Calculated properties

EuCrO3 (Pnma) by DFT-r2SCAN (remark: not the ground state) => ΔEf -2.89 eV atom⁻¹
LiCd2GaS4 (I-42m), Va_Ga (q = 0), 32-atom supercell, referenced to the pure elements by GAM => energy of formation 6.17 eV